Simulation summary

formula  system  theory  remark  result
hydroxylated α-cristobalite SiO<sub>2</sub>(101) (single silanols, 4.9 OH/nm²)  reaction O-H* + TiCp(NMe2)3 → O-Ti(C5H5)(NMe2)2* + HNMe2 (first ligand exchange), 1.63 nm² cell  RPBE//r²SCAN+rVV10  not checked against measurements  adsorption energy before reaction (negative if bound) 0.21 eV; reaction energy (from the separated reactants to the separated products) -0.68 eV; reaction energy (from the separated reactants to the separated products, at the best site found) -0.63 eV; reaction energy (from the separated reactants to the adsorbed products, before desorption) 0.66 eV
clean Si(111)-2×2 with adatoms  reaction Si3H8(g) → Si2H5* + SiH3* (dissociative adsorption; Si2H5 goes to the Si adatom and SiH3 to the Si rest atom) at an adatom and the nearest rest atom (bare Si and bare Si), 1.54 nm² cell  RPBE//r²SCAN+rVV10  not checked against measurements  adsorption energy before reaction (negative if bound) 0.23 eV; reaction energy (from the separated reactants to the product) -1.42 eV
hydroxylated m-HfO<sub>2</sub>(-111) surface with 2.3 nm⁻² terminal and 2.3 nm⁻² bridging OH  reaction O-H* + SiMeCl3 → O-SiMeCl2* + HCl (first ligand exchange), 1.31 nm² cell  RPBE//r²SCAN+rVV10  not checked against measurements; that state lies past the path's highest saddle  adsorption energy before reaction (negative if bound) 0.26 eV
amorphous Si3N4 with 4.3 NH2 and 4.3 NH per nm²  reaction N-H* + SiH3(NiPr2) → N-SiH3* + HNiPr2 (first ligand exchange), 1.16 nm² cell  r²SCAN+rVV10  not checked against measurements; one patch of a glass that a learned potential made  adsorption energy before reaction (negative if bound) -0.71 eV
Ge(100)-(2×1), with one H on each dimer atom  etch step (*Ge)2GeI2 + HI(g) → (*Ge)GeI3 + *GeH (HI breaking the Ge-Ge back bond; once the site has reacted with 1 HI), 1.28 nm² cell  r²SCAN+rVV10  not checked against measurements  adsorption energy before reaction (negative if bound) -0.25 eV; reaction energy (from the separated reactants to the product) -0.44 eV
bare NiO(100)  ligand transfer O* + Hacac → O-H* + acac*, which hands acac to a top Ni atom (originally bonded to 5 O), 1.38 nm² cell  RPBE//r²SCAN+rVV10  not checked against measurements  adsorption energy before reaction (negative if bound) 0.33 eV; reaction energy (from the separated reactants to the product) 0.67 eV
Cl-terminated Ge(001)-(2×1)  reaction Ge2H6(g) + Cl* → GeH3* + GeH3Cl(g) (exchange with a surface group; the two bonds swap partners) at a surface Sn atom next to Ge, 2.56 nm² cell  rev-vdW-DF2//r²SCAN+rVV10  not checked against measurements  adsorption energy before reaction (negative if bound) -0.26 eV